DFT results

formula & space group & theory & λ at the reflectance dip [nm] & reflectance at the dip [%] \\
\hline
ZnC & P63/mmc & r2SCAN+rVV10 & 550 & 20 \\
Ba2AuBi3 & Pmm2 & r2SCAN+rVV10 & 740 & 39 \\
MgGa2Ge & P4/mmm & r²SCAN & 470 & 79 \\
NbPdAu & I4mm & r²SCAN & 410 & 45 \\
Au2ZnGa2 & P-3m1 & r²SCAN & 730 & 60 \\
AlGe & Cm & r²SCAN & 580 & 47 \\
Sc3Ni2CuAl3 & P-62m & r²SCAN & 670 & 53 \\
Zr7Te & Fm-3m & r²SCAN & 570 & 53 \\
YIrIn2 & Cmcm & r²SCAN & 490 & 48 \\
RuAgZn & P4/nmm & r²SCAN & 480 & 59 \\
Ca3Au4In2Ga2 & P-3m1 & r²SCAN & 630 & 53 \\
AcCuGa6 & P4/mmm & r²SCAN & 620 & 58 \\
LaHfTaIr2 & I-4m2 & r²SCAN & 420 & 39 \\
Zr8CuAl2 & P4/mmm & r²SCAN & 420 & 51 \\
YPt3 & P63/mmc & r²SCAN & 670 & 46 \\
In2BiSe & I41/amd & r2SCAN+rVV10 & 670 & 51 \\
RbCo2As2 & I4/mmm & r²SCAN & 530 & 33 \\
MgRh2Zn6 & C2/m & r²SCAN & 410 & 47 \\
La2RuIr3Sb4 & P-4m2 & r²SCAN & 720 & 45 \\
La2Mg2Co & P4/mmm & r²SCAN & 450 & 45 \\
FeCo4Zn & Cmmm & r²SCAN & 460 & 53 \\
AcAgHg & P-6m2 & r²SCAN & 410 & 40 \\
La3Ir2Pd2Sn4 & Immm & r²SCAN & 390 & 41 \\
Sc3N2 & R-3m & r²SCAN & 450 & 20 \\
Ca2MgSn & Fm-3m & r²SCAN & 720 & 46 \\
Eu3Rh4Al12 & P63/mmc & r²SCAN & 620 & 45 \\
Ba4Pt3Cu & Pmm2 & r²SCAN & 660 & 38 \\
La2Ir & Pnma & r²SCAN & 560 & 43 \\
Au4Sn2GeBi & I4/mmm & r²SCAN & 680 & 80 \\
osmium(IV) oxide & P42/mnm & r²SCAN & 430 & 3 \\
V6MnNi & Pm-3 & r²SCAN & 400 & 56 \\
YNiCu2Ga4 & R-3m & r²SCAN & 710 & 46 \\